perovskite BaTiO3 with 1 Pb for Ba in 8 formula units, stress-free, space group R3m
functional: r2SCAN+rVV10
remark: not checked against measurements
Δr_max(O) from the ideal site: 0.04 Å

(Mg, Sb) co-doped rutile TiO₂ with 1 Mg and 2 Sb on Ti sites in 16 formula units, lowest arrangement found, stress-free, space group Cm
functional: r2SCAN+rVV10
remark: not checked against measurements; the rutile cell can't hold a distortion that may lower it; its symmetry isn't settled
Δr_max(O) from the ideal site: 0.08 Å

perovskite SrZrO3 with 1 Ga for Zr and 1 F for O in 8 formula units, lowest arrangement found, stress-free, space group P1
functional: r2SCAN+rVV10
remark: not checked against measurements
Δr_max(O) from the ideal site: 0.50 Å
Δr_max(F) from the ideal site: 0.38 Å

perovskite CaTiO3 with 1 In for Ti and 1 F for O in 8 formula units, lowest arrangement found, stress-free, space group P1
functional: r2SCAN+rVV10
remark: not checked against measurements
Δr_max(O) from the ideal site: 0.65 Å
Δr_max(F) from the ideal site: 0.64 Å